amorphous HfO2 surface with an OH density of 6.7 nm⁻², reaction O-H* + ZrCp(NMe2)3 → O-Zr(C5H5)(NMe2)2* + HNMe2 (ZrCp(NMe2)3 = (cyclopentadienyl)tris(dimethylamido)zirconium) at a full inhibitor layer of butanethiol (bound by BuSH + OH* → C4H9S* + H2O; 3.3 per nm²), 1.19 nm² cell
functional: r2SCAN+rVV10
remark: not checked against measurements; a surface atom is drawn up, over an unknown barrier; one patch of a glass that a learned potential made
final-state energy with products adsorbed, relative to reactants at infinite separation: -0.18 eV
overall energy change of reaction from isolated reactants to isolated products: 0.17 eV